Q: What does transition-state theory on ωB97M-V//r2SCAN+rVV10 give for tricarbonyl(2,3-dimethylbutadiene)ruthenium adsorbed on monoclinic HfO2(-111) chlorinated to 2.3 Cl/nm² at terminal sites and 6.9 Cl/nm² at bridging sites (surface cell area 1.31 nm², p = 10 Pa) (remark: not checked against measurements; includes the strain of a crowded layer)?
A: The log10 of the equilibrium fractional coverage by the intact molecule, ignoring reactions (250 °C) is -8.3.